- tetragonal NbWO4 (niobium tungsten oxide) (No. 109), neutral Nb vacancy, 36-site supercell: PBEsol+DMFT highest long-lived on-site d-electron moment in the paramagnetic (PM) phase 0.132 μ_B, maximum instantaneous local moment of a d shell 1.447 μ_B
- monoclinic GdCuS2 (gadolinium copper sulfide) (No. 14), (1 0 0)-oriented surface, slab thickness = 12.5 Å: DFT (PBEsol) calculated bandgap energy 0.74 eV
- Cr3Ru (P4/mmm): SevenNet-l3i5 (machine-learned potential) (remark: doubtful: it relaxed to a cell whose proportions differ from the given one's by over 8%) mean atomic volume 12.5 A^3/atom
- La5Zn3 (P4/mmm), Al substituting for Zn (site 1 of 2), 1 in 12: r2SCAN+SOC electronic DOS in a window of about ±0.4 eV centered on the Fermi energy 0.988 states/eV per atom
- orthorhombic Sc2CuAuGa2 intermetallic (No. 26): LAK (remark: doubtful: it includes the strain energy of another functional's geometry) formation energy from the elements -0.61 eV/atom
- monoclinic Cu2 O5 S1 (No. 12): HISS (remark: doubtful) calculated widest gap in the density of states around EF 4.181 eV
- monoclinic Sc2GaAlN4 (scandium gallium aluminum nitride) (No. 12), (0 1 0)-oriented surface, slab thickness = 7.7 Å: r2SCAN+SOC CBM depth below vacuum 2.71 eV
- monoclinic FeCoPd4Ni10 intermetallic (No. 12): r2SCAN meta-GGA electronic DOS in a window of about ±0.4 eV centered on the Fermi energy 0.980 states/eV per atom, spin polarisation in the vicinity of the Fermi level -66.64 %, highest spin moment of any atom 3.118 μ_B, formation energy referenced to the Immm phases of CoPd2Ni5 and FePd2Ni5 -3.968 meV/atom